First-principles data

SrAl2SiO3N2 (space group P212121)
functional: DFT (r2SCAN)
modulus of rigidity: 69 GPa
elastic modulus (E): 176 GPa

Sr<sub>2</sub>Au<sub>3</sub>As (space group Imm2, no. 44)
functional: r2SCAN+rVV10
compression modulus: 65 GPa

SrBi<sub>2</sub>Te<sub>4</sub> (space group R-3m, no. 166)
functional: derived from AMSET without the carriers' screening of phonons (r2SCAN's bands fitted to HSE06's, with spin-orbit coupling), and from the phonons' Boltzmann equation (r2SCAN+rVV10)
peak n-type ZT at 900 K with the lattice thermal conductivity scaled from 300 K: 0.399

Fe<sub>12</sub>As<sub>5</sub> (space group R32, no. 155)
functional: r2SCAN+rVV10
remark: the magnetic order is undecided
maximum atomic magnetic moment μ<sub>max</sub>: 2.97 μB
volume magnetization μ<sub>0M</sub>: 1.53 T
modulus of the electron spin polarization P(E<sub>F</sub>): 36 %
ferromagnetic stabilization energy relative to the lowest competing magnetic order: -2 meV per magnetic atom

YAu<sub>8</sub>Al<sub>4</sub> (space group I4/mmm, no. 139), (3 1 0) facet
functional: DFT (r2SCAN)
surface energy per unit area: 1.06 J m⁻²

YInSn<sub>2</sub> (space group Cmmm, no. 65), (1 3 1) facet
functional: DFT (r2SCAN)
workfunction: 3.95 eV

α-magnesium silver antimonide, (3 1 0) facet
functional: DFT (r2SCAN)
surface energy per unit area: 0.63 J m⁻²

Mg2HgZnS4 (space group I-42m)
functional: DFT (r2SCAN)
enthalpy of formation: -1.11 eV per atom

NdPdBr (space group P-3m1, no. 164)
functional: r2SCAN+rVV10
crystallographic density D<sub>x</sub>: 6.52 g/cm^3
E<sub>compound</sub> − E<sub>competing</sub> phases: 66 meV/atom

GaCrO<sub>3</sub> (space group C2/c, no. 15), (1 0 0) facet
functional: DFT (r2SCAN)
ionisation energy: 5.88 eV

VAl<sub>12</sub> (space group Im-3, no. 204)
functional: DFT (r2SCAN)
maximum atomic magnetic moment μ<sub>max</sub>: 1.26 μB
volume magnetization μ<sub>0M</sub>: 0.09 T
modulus of the electron spin polarization P(E<sub>F</sub>): 42 %
ferromagnetic stabilization energy relative to the lowest competing magnetic order: 67 meV per magnetic atom

Nb<sub>3</sub>W (space group Fm-3m, no. 225)
functional: DFT (r2SCAN)
crystallographic density D<sub>x</sub>: 11.07 g/cm^3
E<sub>compound</sub> − E<sub>competing</sub> phases: 9 meV/atom
atomization energy per atom: 6.84 eV per atom
DOS at the Fermi level: 1.06 per eV per atom

Sr<sub>2</sub>Ir<sub>2</sub>In (space group C2/c, no. 15)
functional: DFT (r2SCAN)
compression modulus: 71 GPa

LaGaTe2 (space group P21/m)
functional: hybrid DFT (HSE06)
enthalpy of formation: -1.26 eV per atom

NaAu<sub>4</sub>In<sub>2</sub> (space group I4/mcm, no. 140)
functional: DFT (r2SCAN)
theoretical band gap: 0.00 eV

indium sesquitelluride (In<sub>2</sub>Te<sub>3</sub>) (space group Imm2, no. 44)
functional: hybrid DFT (HSE06)
theoretical minimum vertical gap between the valence and conduction bands: 0.98 eV
experiment: In2Te3 (F-43m): smallest direct gap 1.14 eV (298 K)

Zr<sub>4</sub>Co<sub>2</sub>In<sub>5</sub> (space group P2/m, no. 10)
functional: DFT-PBEsol
atomic volume: 19.7 Å^3/atom

ScAsO<sub>3</sub> (space group Pnma, no. 62)
functional: G0W0 with the Bethe-Salpeter equation (from r2SCAN)
remark: estimated for the indirect exciton, with the direct one at 4.14 eV
theoretical optical gap E<sub>opt</sub> from G_0W_0 plus the Bethe-Salpeter equation: 3.68 eV

CaLaMnWO<sub>6</sub> (space group Pc, no. 7)
functional: r2SCAN+U
atomic volume: 12.7 Å^3/atom

MgInGaO<sub>4</sub> (space group P4<sub>1</sub>22, no. 91)
functional: DFT (r2SCAN)
crystallographic density D<sub>x</sub>: 5.76 g/cm^3
E<sub>compound</sub> − E<sub>competing</sub> phases: 32 meV/atom
atomization energy per atom: 4.85 eV per atom

2H-gallium monophosphide
functional: AMSET without the carriers' screening of phonons (r2SCAN's bands fitted to HSE06's, with spin-orbit coupling)
Fröhlich scattering fraction for holes in the impurity-free crystal at 600 K: 93 %
thermoelectric power factor (PF) anisotropy ratio, best/worst axis, with hole doping optimized for the best axis (AMSET, T = 600 K): 1.0
doping-optimised p-type AMSET power factor along the most favourable axis at 600 K: 30.1 μW/(cm K²)
p-type conductivity at p = 10¹⁹ cm⁻³ and 600 K (AMSET): 73 S/cm
AMSET-calculated mobility at 600 K for a hole concentration of 10¹⁹ cm⁻³: 45 cm2/V·s

ScPdBC (space group P4/nmm, no. 129)
functional: DFT (r2SCAN)
magnetic moment: 0.00 μB/atom

Mg<sub>2</sub>NiNb<sub>2</sub>O<sub>8</sub> (space group C2/c, no. 15)
functional: DFT (r2SCAN)
enthalpy of formation: -2.69 eV per atom

IrGa<sub>4</sub>Al (space group I4/mcm, no. 140), (0 0 1) facet
functional: DFT (r2SCAN)
surface energy per unit area: 0.96 J m⁻²

MgHgTe2 (space group I-42d)
functional: DFT (r2SCAN)
magnetic moment: 0.00 μB/atom

Ti2V3C4 (space group C2/m), (201) surface
functional: DFT (r2SCAN)
workfunction: 3.50 eV

PbTaF<sub>7</sub> (space group P2<sub>1</sub>/m, no. 11)
functional: r2SCAN0, of the electrons alone, at long wavelengths
birefringence: 0.028
index of refraction (n): 1.627

Th<sub>2</sub>N<sub>2</sub>Se (space group P-3m1, no. 164)
functional: DFT (r2SCAN)
theoretical band gap: 1.68 eV

NiAuSn2 (space group P-3m1)
functional: Ziman's formula (on r2SCAN's electron-phonon coupling, with PBEsol's spin-orbit correction)
(1/ρ)(dρ/dT) of the phonon-limited resistivity at room temperature in r2SCAN with any SOC correction: 0.349 % per K

Sr2RuTaO6 (space group P4/mmm), (001) surface
functional: DFT (r2SCAN)
surface energy per unit area: 1.19 J m⁻²

ZrTa<sub>3</sub>N<sub>4</sub> (space group Pm-3m, no. 221), wavelength: 633, thickness: 10
functional: DFT-PBEsol
color coordinate b*: 5
CIELAB chroma C*<sub>ab</sub>: 5
flat-surface absorptance averaged over the solar spectrum: 9 %
T<sub>vis</sub> (daylight, 10 nm thick film): 35 %
photon-energy span of the hyperbolic band: 0.00 eV
reflectivity difference ΔR between polarisations at λ = 633 nm: 0 points

IrSb<sub>2</sub> (space group P2<sub>1</sub>/c, no. 14)
functional: r2SCAN, without spin-orbit coupling, averaged at 300 K, over all directions
⟨m<sub>h</sub>*⟩: 0.31 m_0